Calculated properties

RPBE//rev-vdW-DF2 predicts that RuCl2(CO)3 adsorbed on the Ru(0001) surface precovered with 7.9 × 10^14 CO/cm² (1.02 nm² cell) (remark: the same calculation in rev-vdW-DF2 missed its lab check on clean surfaces) has an adsorption energy (negative if bound) of 1.30 eV.
PBEsol on r2SCAN geometries gives a Ga-for-Hf substitution (Ga<sub>Hf</sub>) in HfN (No. 225) (remark: not checked against measurements) a solution energy (against bulk Ga and bulk Hf) of 4.38 eV.
RPBE//rev-vdW-DF2 gives RhF<sub>6</sub> on CO/Rh(111) at a precoverage of 7.9 CO/nm² (in-plane cell area 1.01 nm²) (remark: the same calculation in rev-vdW-DF2 missed its lab check on clean surfaces) an adsorption energy (negative if bound) of -1.48 eV and a change in adsorption energy from the clean surface (positive if weaker) of 1.58 eV.
PBE0-D3(BJ)//ωB97X-D3(BJ) gives the gas-phase protolysis Ir(acac)3 + CH3OH → Ir(CH3O)(acac)2 + Hacac (Hacac: acetylacetone (enol), acac: acetylacetonate) (remark: the same calculation in ωB97M-V missed its lab check on activation energies; the saddle lies below the separated products) an activation enthalpy at 298 K (from separated reactants, singlet path) of 89.2 kJ/mol.
TASK gives an O vacancy near the interface of amorphous SiO2 on β-Ga2O3(-201) (3.1 Å into the amorphous SiO2 from interface 2, at a site bonded to 2 Si) (remark: one site in one model; shallow levels aren't counted; includes a wider rearrangement of the stack; its rebonding leaves an atom further out short of a bond) a stable charge with the Fermi level at the VBM of β-Ga2O3 of 2 e and a stable charge with the Fermi level at the CBM of β-Ga2O3 of 0.00 e.
r2SCAN gives an O atom (bonded to 2 In and 2 Zn; 3.89 Å from the defect) at an O vacancy with one H 3.3 Å away (charge -1; as H on metal; the missing O was bonded to 2 In and 2 Zn; the metals nearest to the vacant site are In at 1.6 Å, Zn at 1.8 Å, Zn at 2.0 Å, Zn at 2.3 Å and Zn at 3.6 Å) in amorphous In-Ga-Zn oxide (In:Ga:Zn = 5:1:6) (remark: not checked against measurements; a learned potential made the glass; it may ionize in a larger cell; metals trap two of the electrons, and in HSE06 such forms are almost never as stable as charge +1; without the cell's charged background, about 0.2 eV higher per unit of positive charge; with the core hole its sign may differ) an initial-state O 1s binding-energy shift (relative to its element's mean in the defect-free film) of -0.02 eV and an initial-state O 1s binding-energy shift (relative to the same atom without the defect) of -0.19 eV.
PBEsol on HSE06 geometries predicts that a Sn-for-Si substitution next to Na in an interstitial position (Sn<sub>Si</sub>–Na<sub>i</sub>) in alpha-quartz SiO<sub>2</sub> (charge 0, spin 1/2, about C1 symmetry, nucleus: Si with 4 O at 1.60 to 1.63 Å, 3.11 Å from the atom with the most spin) has a net spin on the atom (in its Voronoi cell) of 0.002 electrons.
PBEsol gives a single Au adatom on bare InAs(110) (remark: the same calculation in r2SCAN+rVV10 missed its lab check on barriers; the search for paths was incomplete; the adatom is metastable, as it's lower once it enters or rearranges the surface) a hopping diffusion barrier in the easiest direction of 0.047 eV.
HSE06 predicts that Cd on Si's site in beta-Si3N4 (P63/m) (remark: a charge may not be stable; a further charge may be stable) has a highest stable charge of 1 e.
r2SCAN predicts that an Al-for-Si substitution at a Si dangling bond whose Si is back-bonded to two C and one N, near the nitrided SiO<sub>2</sub>/4H-SiC(11-20) interface (0.7 Å into the 4H-SiC from interface 2) (remark: one site in one model; shallow levels aren't counted) has a stable charge across the gap of 4H-SiC of 0.00 e.
RPBE gives a C dangling bond (backed by three C) near the interface of SiO2 on diamond(111) (0.7 Å into the diamond from interface 2, total charge 0, reaction: C• + H2 → C-H + H) (remark: one path at one site in one model; not checked against measurements) an energy of the initial state relative to the neutral dangling bond alone and H2 in the gas of 0.47 eV, an energy of the transition state relative to the neutral dangling bond alone and H2 in the gas of 0.93 eV, an energy of the final state relative to the neutral dangling bond alone and H2 in the gas of 0.57 eV and a reaction energy from separated reactants to separated products of 0.29 eV.
r2SCAN gives an O atom (bonded to 4 In; 3.94 Å from the defect) at an O vacancy holding one H (charge +1; as H on metal; the missing O was bonded to 3 In; nearest metals In at 2.1 Å, In at 2.3 Å, In at 2.5 Å, In at 3.1 Å and In at 3.2 Å) in amorphous mixed oxide of indium, gallium and zinc in the atomic proportions 4:1:1 (remark: such values missed their lab check; a learned potential made the glass) a quadrupole coupling C_Q of ¹⁷O of -2.14 MHz and a field-gradient asymmetry η of 0.17.
LAK with a full core hole on r2SCAN geometries predicts that an O atom (neighbours Zn at 2.00 Å (which has 4 O), Zn at 2.03 Å (5 O), In at 2.13 Å (5 O), In at 2.19 Å (5 O)) in a-In-Zn-O (cation ratio In:Zn = 1:2) (melt-quench model no. 3, without defects, 1 eV smearing, energy calibration from the experimental ZnO peak position) (remark: not checked against measurements; a learned potential made the glass) has a peak cross-section of the O K-edge absorption (1st of 4 peaks) of 1.04 Mb, a peak cross-section of the O K-edge absorption (2nd of 4 peaks) of 0.78 Mb, a peak cross-section of the O K-edge absorption (3rd of 4 peaks) of 0.48 Mb and a peak cross-section of the O K-edge absorption (4th of 4 peaks) of 0.41 Mb.
optB86b-vdW on r2SCAN geometries gives a Cr-for-Si substitution (Cr<sub>Si</sub>) in NiSi (No. 62) (remark: not checked against measurements) a solution energy (against bulk Cr and bulk Si) of 2.04 eV.
r2SCAN+rVV10 gives a 6-atom Re cluster on bare ZrN(100) (lowest form found, unreacted with the surface) (remark: this method missed its lab check; the program warned about an electronic state) a binding energy per atom against isolated adatoms (positive if bound) of 1.68 eV, an energy to detach one atom as an isolated adatom of 1.46 eV, an energy per atom relative to the bulk metal of 2.07 eV, a binding energy per atom against free atoms (positive if bound) of 5.89 eV, an energy to split into adsorbed clusters of 4 and 2 atoms of 2.59 eV and an energy to split into adsorbed clusters of 3 and 3 atoms of 3.94 eV.
r2SCAN predicts that Au on Be's site in wurtzite BeO (P63mc) has a distance from the Au atom to its nearest neighbour, O (charge +2) of 1.98 Å, a displacement of the Au atom from the lattice site (charge +2) of 0.27 Å, a distance from the Au atom to its nearest neighbour, O (charge -1) of 2.07 Å, a displacement of the Au atom from the lattice site (charge -1) of 0.11 Å, a distance from the Au atom to its nearest neighbour, Be (charge -3) of 2.20 Å and a displacement of the Au atom from the lattice site (charge -3) of 0.16 Å.
HSE06 predicts that a Co-for-La substitution (Co<sub>La</sub>) in A-La<sub>2</sub>O<sub>3</sub> (remark: a further charge may be stable; the carriers may be the host's own; a charge may not be stable; this method missed its lab check) has a highest stable charge of 4 e.
LAK on r2SCAN geometries predicts that an H atom (neighbours Zn at 1.58 Å (which has 3 O), Zn at 1.70 Å (4 O); nearest O at 2.24 and 2.53 Å) at an O vacancy with one H 4.2 Å away (charge -1; as H on metal; the missing O was bonded to 4 Zn; the metals nearest to the vacant site are Zn at 1.5 Å, Zn at 1.7 Å, In at 2.1 Å, Zn at 2.7 Å and Zn at 3.3 Å) in amorphous mixed oxide of indium, gallium and zinc in the atomic proportions 1:1:4 (remark: such values missed their lab check, which had only other elements; a learned potential made the glass; it may ionize in a larger cell; metals trap two of the electrons, and in HSE06 such forms are almost never as stable as charge +1) has a quadrupole coupling C_Q of ²H of 0.069 MHz and a field-gradient asymmetry η of 0.53.
TASK gives a near-interface V_O–H complex for Al-doped HfO<sub>2</sub>/SiO<sub>2</sub> on Si(001) (0.5 Å into the amorphous SiO2 from interface 2, the first interface of SiO2 with HfO2) (remark: one site in one model; shallow levels aren't counted; the passivant doesn't stay bonded at the defect; includes a wider rearrangement of the stack) a stable charge with the Fermi level at the VBM of Si of 1 e and a stable charge with the Fermi level at the CBM of Si of -1 e.
HSE06 gives a C-for-O substitution next to a Sc-for-Zr substitution (C<sub>O</sub>–Sc<sub>Zr</sub>) in baddeleyite (ZrO<sub>2</sub>) (charge +1, spin 1, on the O site with 3 Zr at a mean 2.09 Å, about C1 symmetry, nucleus: Zr with 6 O at 2.04 to 2.33 Å and 1 C at 2.46 Å, 2.46 Å from the atom with the most spin) (remark: the isotropic part is numerically unsure by about 3 MHz; the isotropic part lacks core polarization) a principal ⁹¹Zr hyperfine value (smallest in size) of -23.5 MHz, a principal ⁹¹Zr hyperfine value (middle in size) of -23.9 MHz and a principal ⁹¹Zr hyperfine value (largest in size) of -39.7 MHz.
r2SCAN gives polar orthorhombic (Pca21) HfO2 with La on 12.5% of the cation sites and compensating vacancies on 3.12% of the O sites (clamped to the polar phase's (111) plane at 0% biaxial strain, in its own lowest orientation, one quasi-random Hf28La4O62 cell) (remark: not checked against measurements) a shortest edge of the pseudocubic cell of 5.119 Å, a middle edge of the pseudocubic cell of 5.157 Å and a longest edge of the pseudocubic cell of 5.277 Å.
PBEsol on HSE06 geometries predicts that F on O's site next to Y on Zr's site in ZrSiO4 (I41/amd) (charge +1, spin 1/2, about C1 symmetry, nucleus: Zr with 8 O at 2.07 to 2.31 Å, 2.2 Å from the atom with the most spin) has a quadrupole coupling eQVzz/h of ⁹¹Zr of -16.3 MHz and a net spin on the atom (in its Voronoi cell) of -0.008 electrons.
PBEsol on rescaled r2SCAN geometries gives a free-standing (10-10) slab, 1.2 nm thick, of NbSi<sub>2</sub> (No. 180) (17 atomic layers, symmetric Si termination, as-cut d<sub>12</sub> = 0.66 Å to the subsurface Si layer) a density of states at the Fermi level of 0.585 states/(eV atom).
B3LYP-D4/C-PCM gives the transition state in the aqueous cleavage of the Si-Si bond of Si(OH)-Si at a corner of a ten-atom cage cut from silicon and capped with H, as on a (111) face (a cluster model of silicon) by acid hydrolysis with H3O⁺ (3 further explicit waters, etchant at 1 mol/L, direct path with no adduct; at this point: Si-O forms, Si-Si breaks and 3 H transfers) a Si-Si distance (bond to the leaving group) of 3.763 Å, a magnitude of the imaginary frequency of 37 cm-1, a Si-O distance (forming bond) of 1.692 Å and an angle between the forming bond and the bond to the leaving group of 163 degrees.